Compound	Symmetry	Theory	Remark	Result
Ta5MoPt10	Immm	r2SCAN	-	mean distance from Ta to its 12 nearest neighbours 2.817 Å
TaVCo10Cu4	Cmmm	r2SCAN	doubtful	mean distance from Ta to its 12 nearest neighbours 2.556 Å
TaMo5Pt10	Immm	r2SCAN	-	mean distance from Ta to its 12 nearest neighbours 2.783 Å
TaTiNi10	C2/m	r2SCAN	-	mean distance from Ta to its 12 nearest neighbours 2.534 Å; mean distance from Ti to its 12 nearest neighbours 2.524 Å
Ta3NbNi4Pt4	Pmm2	PBEsol	-	mean distance from Ta to its 12 nearest neighbours 2.730 Å
Ta2MoPt5	Cmmm	r2SCAN	-	mean distance from Ta to its 12 nearest neighbours 2.807 Å
TaW3Mo4Ru4Pt4	Immm	r2SCAN	-	mean distance from Ta to its 12 nearest neighbours 2.792 Å